DFT results

crystal, space group, system, theory, remark, result
CH3C(C)CH3* → CH3C(C)CH2* + H* on Ru(0001), -, -, rev-vdW-DF2, not checked against measurements, reaction energy at infinite separation of the adsorbed species -0.27 eV
free pair of neutral scandium and tellurium atoms, -, "head-on impact, CM-frame energies, lowest electronic state obtained", scalar-relativistic PBE0, not checked against measurements, distance of closest approach at 1 eV 1.935 Å; distance of closest approach at 3 eV 1.861 Å; distance of closest approach at 10 eV 1.692 Å; distance of closest approach at 30 eV 1.452 Å; distance of closest approach at 100 eV 1.145 Å; distance of closest approach at 300 eV 0.863 Å
the Σ3 (22-1)/(001)[1-10] asymmetric tilt grain boundary in bcc Ta, -, -, PBEsol + SOC + Landauer transport, the same calculation in r2SCAN missed its lab check, specific resistance (resistance × area) 0.542 fΩ m²; mean electron reflectance with the (22-1) grain as the incident side 48.2 %; mean electron reflectance with the (001) grain as the incident side 49.9 %; conductance per area from the Landauer formula 0.9049 ×10¹⁵ S/m²
gas-phase dissociative electron attachment e⁻ + NbCl4(SMe) → NbCl4 + SMe⁻, -, -, ωB97M-V//ωB97X-D3(BJ), not checked against measurements, thermodynamic threshold (T = 0 K) 0.09 eV
CF3COOH adsorbed on α-cristobalite SiO2(101) with 2.4 OSiMe3 and 2.4 OH per nm², -, "coverage 0.61 per nm², reacted: C3H4O2F3 (with CH3 from the surface, on Si)", r2SCAN+rVV10, not checked against measurements; one of several forms of this termination; other products may be lower, E_ads for reactive adsorption from the gas phase (negative if exothermic) -1.72 eV
gaseous Al(C5Me5), -, name: (pentamethylcyclopentadienyl)aluminium, binary-encounter-Bethe (BEB) theory on Hartree-Fock orbitals with an ωB97M-V threshold, not checked against measurements, total EI cross section (8 eV) 0.277 Å²; total EI cross section (10 eV) 1.89 Å²; total EI cross section (12 eV) 3.50 Å²; total EI cross section (15 eV) 5.83 Å²; total EI cross section (20 eV) 11.5 Å²; total EI cross section (30 eV) 19.6 Å²
"gallium zinc oxide (amorphous, 5 Ga per 1 Zn)", -, "O atom (bonded to 2 Ga and 1 Zn at 1.86 to 1.94 Å), pristine structure from quench run 2", r2SCAN with semicore states, such values missed their lab check; a learned potential made the glass, ¹⁷O quadrupolar coupling constant C_Q 5.64 MHz
ZrCl2Br + Br channel of gas-phase ZrCl2Br2 dissociation, -, -, r2SCAN-D4//ωB97X-D3(BJ), not checked against measurements, "bond strength (BDE, 0 K) 4.29 eV"
CH3OH* → CH3O* + H* on Mo(111), -, -, harmonic transition-state theory on RPBE//rev-vdW-DF2, -, "200 °C forward rate constant, log10(k/s⁻¹) 9.2; 300 °C forward rate constant, log10(k/s⁻¹) 9.9; 400 °C forward rate constant, log10(k/s⁻¹) 10.4; log10(k_rev/s⁻¹) at 300 °C, per site at unit coverages 1.0; log10 of the probability of reaction per surface impingement from the gas at 300 °C -3.0"
"Si(111), with one H on each top Si atom", -, "etch step (*Si)2Si(OH)2 + H2O(g) + H2O(g) → (*Si)Si(OH)3 + *SiH + H2O(g) (H2O breaking the Si-Si back bond, with a second H2O as the proton's relay; once the site has reacted with 1 H2O), 1.15 nm² cell", RPBE//r2SCAN+rVV10, not checked against measurements; other bonds change too, reaction energy from the separated reactants to the separated products -0.22 eV; energy of the adsorbed product state with respect to the separated reactants -0.11 eV; energy to desorb the gaseous product -0.10 eV
single Ca atom on free-standing pristine h-BN monolayer, -, at the saddle point for penetration through the sheet, r2SCAN+rVV10, -, "perpendicular distance from the mid-plane of the sheet 0.10 Å; Bader charge on the Ca atom 1.46 e; Hirshfeld atomic spin moment, Ca 0.00 μB; net magnetic moment (spin) 0 μB; shortest Ca-N distance 2.04 Å; shortest Ca-B distance 2.55 Å"
"β-Si3N4(0001), surface coverage 6.0 NH2 nm⁻² and 6.0 NH nm⁻²", -, "reaction N-H* + N-SiH2Cl* → (N)2SiH2* + HCl (later ligand exchange; following N-H* + SiH2Cl2 → N-SiH2Cl* + HCl; the grafted Si is bonded to one NH of the surface), slab model with a 1.50 nm² lateral cell", rev-vdW-DF2//r2SCAN+rVV10, not checked against measurements, "ΔE_rxn (separated products, best site found) 1.15 eV"
bare (0001) surface of α-Al2O3, -, "Zn atom (in C2H5Zn; bonded to C, and to 3 O of the surface) of reacted ZnEt2 (split into C2H5Zn (on O) and C2H5 (on Al)), 0.73 nm⁻² coverage", HSE06 ΔSCF on r2SCAN+rVV10 geometries, not checked against measurements; other products may be lower, core-level Zn 2p3/2 binding-energy shift (relative to Zn bonded to 2 C in gaseous ZnEt2) -1.70 eV
3C-SiC, F-43m, "Li on Si's site, neutral, 3 unpaired electrons, 1e20 defects/cm³", HSE06 (partly with r2SCAN force constants) + T-matrix and Boltzmann transport, "the same calculation in r2SCAN missed its lab check; leaves out scattering by the defect's spin or reorientation; the change in the bonds probably reaches beyond the atoms calculated; from a small supercell, whose images affect the defect strongly", mean defect-induced phonon scattering rate at 2 THz 0.49 ns⁻¹; mean defect-induced phonon scattering rate at 3 THz 2.8 ns⁻¹; mean defect-induced phonon scattering rate at 4 THz 10 ns⁻¹; mean defect-induced phonon scattering rate at 6 THz 140 ns⁻¹; mean defect-induced phonon scattering rate at 8 THz 150 ns⁻¹; mean defect-induced phonon scattering rate at 12 THz 93 ns⁻¹
amorphous MoO3 with 4.1 OH per nm² (a model of molybdenum's native oxide), -, "reaction [C2H5O]* + MoCl5 → Cl* + [C2H5O]MoCl4 at a full inhibitor layer of ethanol (bound by EtOH + OH* → C2H5O* + H2O; 3.4 per nm²), less one molecule per cell,, 1.46 nm² cell, gas at 10 Pa", transition-state theory on optB88-vdW//r2SCAN+rVV10, not checked against measurements; one patch of a glass that a learned potential made; with estimated vibrations, log10 of the forward rate constant from the adsorbed state (s⁻¹) at 400 °C 6.8
free pair of neutral oxygen and mercury atoms, -, putative electronic ground state, scalar-relativistic r2SCAN, -, HOMO level at 1.8 Å separation -6.29 eV; HOMO level at 2 Å separation -6.40 eV
"detachment of CH2CHCH from surface-bound Co(CH2CHCH), with both CH2CHCH and Co staying adsorbed, on Co(0001)", -, -, optB88-vdW//rev-vdW-DF2, this method puts whole depositions too far uphill, reaction energy at infinite separation of the adsorbed species -0.07 eV
Si-for-Al substitution at the (21-30) 180° domain wall of wurtzite-structure AlN, -, "IDB* with kinks 2.5 u.c. apart, migration step = shift of the existing kinks, q = +1, A_wall = 82 Å² per defect", r2SCAN on r2SCAN+rVV10 geometries, not checked against measurements, "barrier to domain-wall motion in the defect-free reference, same wall area 1.027 eV"
gas-phase dissociative electron attachment e⁻ + In(MeCp)Me → InMe⁻ + MeCp, -, -, PBE0-D3(BJ)//ωB97X-D3(BJ), not checked against measurements, thermodynamic threshold (T = 0 K) 0.90 eV
perovskite SrZrO3, -, "(110) film at +2% biaxial strain, space group Pnma, pseudocubic axes a ≤ b, single domain at 0 K and fixed strain", r2SCAN+rVV10 with PBEsol's Born charges and ε∞, not checked against measurements, secant permittivity along the film normal between ±1 MV/cm 33.6; electric-field-induced polarisation normal to the film plane at 1 MV/cm 2.89 μC/cm2; energy stored per unit volume at a through-thickness field of 1 MV/cm 1.44 J/cm³
elementary step HCOOH* → COOH* + H* on CO-covered Rh(111) with 9.9 preadsorbed CO per nm², -, slab area 1.01 × 10⁻¹⁴ cm² per cell, rev-vdW-DF2, this method missed its lab check on clean surfaces' barriers; the clean surface's value is doubtful, "transition-state destabilisation relative to the clean surface, both energies referenced to the gas (positive = less stable) 0.63 eV"
freestanding (-111)-oriented monoclinic ZrO2 (P21/c) thin film with a thickness of 6 cation layers, -, "bare, doped with 1 Ti for Zr per 44 Å² cell, dopants in the middle layers", one-shot HSE06 on r2SCAN+rVV10 orbitals and geometries, not checked against measurements; the k-mesh can miss a band edge, ionization energy (IE) on the side with the higher vacuum energy 7.60 eV; E_vac − E_VBM at the surface with the lower E_vac 7.52 eV; electron affinity of the surface with the higher vacuum level 2.77 eV; EEA on the low-vacuum-level side of the slab 2.69 eV; calculated VBM–CBM gap (counting any surface states) 4.83 eV
Si-N acid hydrolysis step in wet etching of H-rich nitride or polysilazane by aqueous H3O⁺ (cluster model SiH2(NH2)-NHSiH3), -, "explicit solvation by 3 further H2O, 1 mol dm⁻³ etchant, by an associative mechanism", ωB97M-V/C-PCM//B3LYP-D4, this method missed its lab check, "Gibbs free energy of the reactant complex relative to the separated reactants at 25 °C -14.0 kJ mol⁻¹; Gibbs free energy at 25 °C of adduct intermediate Int1 referenced to the infinitely separated reactants -24.5 kJ mol⁻¹; relative Gibbs energy of the adduct INT2 (25 °C, separated reactants as zero) -7.6 kJ mol⁻¹; ΔG‡ for H transfer via TS3 measured from the separated reactants at 25 °C -1.9 kJ mol⁻¹; Gibbs free energy of the third intermediate (adduct) relative to the separated reactants at 25 °C -53.9 kJ mol⁻¹; relative Gibbs energy of the post-reaction complex (25 °C, separated reactants as zero) -68.0 kJ mol⁻¹"
bare Cu(111) surface, -, "reaction MoCl5 → MoCl4* + Cl* at a full inhibitor layer of pyridine (bound by pyridine → C5H4N* + ½ H2; 4.7 per nm²), 1.48 nm² of surface per supercell", rev-vdW-DF2//r2SCAN+rVV10, "not checked against measurements; from a constrained structure, not a true saddle; the inhibitors move aside, over an unknown barrier; the top may be a constrained point on the way into the layer", "TS energy relative to separated reactants -0.48 eV; ΔETS, inhibited minus uninhibited surface, each at its best site 1.91 eV"